Simulation summary

CHCHCCHCH* dissociation into CHCHCCH* and CH* on Cu(111)
functional: r²SCAN+rVV10//rev-vdW-DF2
remark: not checked against measurements
ΔE_rxn (species adsorbed separately): 1.46 eV

*SiHF → *SiH + *F over Mo(111)
functional: rev-vdW-DF2
remark: not checked against measurements
ΔE_rxn (species adsorbed separately): -0.33 eV

*CH3NCCH → *CH2NCCH + *H over Ru(10-11)
functional: optB88-vdW//rev-vdW-DF2
remark: not checked against measurements
ΔE_rxn (species adsorbed separately): 0.05 eV

the reaction HCN* → CN* + H* on Al-terminated Al3Ta(110)
functional: r²SCAN+rVV10//rev-vdW-DF2
remark: not checked against measurements
ΔE_rxn (species adsorbed separately): 0.41 eV

elementary step Ti(NH2)Cl* → Ti(NH)Cl* + H* at the N/Ti-terminated (100) surface of TiN
functional: rev-vdW-DF2
remark: this method puts whole depositions too far uphill
ΔE_rxn (species adsorbed separately): 0.68 eV

methylated amorphous SiO2 (a model of SiOCH), with 2.8 Si-CH3 and 1.4 OH per nm², reaction O-H* + WCl5 → O-WCl4* + HCl, 1.45 nm² cell
functional: optB88-vdW//r²SCAN+rVV10
remark: not checked against measurements; one patch of a glass that a learned potential made; the slab may have a lower form
energy change of reaction from isolated reactants to adsorbed products: -0.73 eV
energy of the separated products relative to the separated reactants: -0.51 eV
energy of desorption of the volatile product: 0.23 eV

surface reaction Mo(HN(CH3)2)(NH2)(ads) → Mo(NH2)(ads) + HN(CH3)2(ads) on Mo/N-terminated β-Mo2N(001)
functional: r²SCAN+rVV10//rev-vdW-DF2
remark: this method puts whole depositions too far uphill
ΔE_rxn (species adsorbed separately): -0.02 eV

amorphous Si3N4 with 4.3 NH2 and 4.3 NH per nm², reaction N-H* + Ru(cymene)(chd) → N-Ru(chd)(cymene·H)* (Ru(cymene)(chd) = (1,3-cyclohexadiene)(p-cymene)ruthenium), 1.16 nm² cell
functional: ωB97M-V//r²SCAN+rVV10
remark: not checked against measurements; its edge-sharing tetrahedra may be unusually reactive; one patch of a glass that a learned potential made; the slab has a lower form
energy change of reaction from isolated reactants to adsorbed products: 0.57 eV

the reaction CH2CHCCH* → CHCHCCH* + H* on Rh(211)
functional: r²SCAN+rVV10//rev-vdW-DF2
remark: not checked against measurements; the slab's lower magnetic state isn't used
ΔE_rxn (species adsorbed separately): -0.13 eV

reaction CH3N(CH2)NH2* + O* → CH3N(CH)NH2* + OH* on the W(110) surface
functional: RPBE//rev-vdW-DF2
remark: not checked against measurements
ΔE_rxn (species adsorbed separately): 0.59 eV

reaction Co(acac)3* → Co(acac)2* + acac* on Co/Si-terminated CoSi(100), acac: acetylacetonate
functional: rev-vdW-DF2
remark: this method puts whole depositions too far uphill
ΔE_rxn (species adsorbed separately): -1.73 eV

H scission step AlH2(N(CH3)2)* → AlH(N(CH3)2)* + H* on the Al/Ni termination of NiAl(110)
functional: r²SCAN+rVV10//rev-vdW-DF2
remark: this method puts whole depositions too far uphill
ΔE_rxn (species adsorbed separately): -0.06 eV

CH3CH(CH2)CH3 transfer from adsorbed Al(CH3CH(CH2)CH3)Cl to the Al/Ir-terminated IrAl(110) surface leaving adsorbed AlCl
functional: RPBE//rev-vdW-DF2
remark: this method puts whole depositions too far uphill
ΔE_rxn (species adsorbed separately): -0.15 eV

reaction Mo(N(CH3)2)* → Mo(CH3NCH2)* + H* on Si-terminated hexagonal MoSi2(10-11)
functional: optB88-vdW//rev-vdW-DF2
remark: this method puts whole depositions too far uphill
ΔE_rxn (species adsorbed separately): 0.22 eV

*CH3CHC(O)CHCCC → *CH2CHC(O)CHCCC + *H over Ir(211)
functional: RPBE//rev-vdW-DF2
remark: not checked against measurements
ΔE_rxn (species adsorbed separately): -0.29 eV

adsorbed NH3 + adsorbed O → adsorbed NH2 + adsorbed OH on Si-terminated C54-TiSi2(111)
functional: rev-vdW-DF2
remark: not checked against measurements
ΔE_rxn (species adsorbed separately): 0.18 eV

the reaction cyclo[CH2CH2CH2CH2CH2]* → cyclo[CH2CH2CH2CH2CH]* + H* on Si-terminated NiSi2(111)
functional: rev-vdW-DF2
remark: not checked against measurements
ΔE_rxn (species adsorbed separately): -0.43 eV